Computed values

## Rh2(SeO3)3 (P63/m), at 600 K
r²SCAN results
percentage ratio of third-order to harmonic forces under classical thermal sampling: 22
four-phonon scattering as a percentage of all scattering of heat-carrying phonons: 15
percentage of lattice thermal conductivity from wave-like tunnelling: 11

## BaP (P-62m), absolute temperature 300 K
r2SCAN+rVV10 results
percentage ratio of third-order to harmonic forces under classical thermal sampling: 23
four-phonon scattering as a percentage of all scattering of heat-carrying phonons: 5
percentage of lattice thermal conductivity from wave-like tunnelling: 5